* CsCl-type AlY: r2SCAN meta-GGA length of lattice vector a 3.603 Å, ρ 4.115 g cm⁻³, mean distance to the closest neighbouring atom 3.120 Å, average nearest-neighbor distance around Y (CN = 8) 3.120 Å [observed: a = 3.754 Å (CsCl type, 298 K); AlY (Cmcm): density = 3.921 g/cm³ (X-ray density)]